DFT results

At the r2SCAN level, CaYCuS3 [C2/m] shows an enthalpy of formation of -1.86 eV atom⁻¹.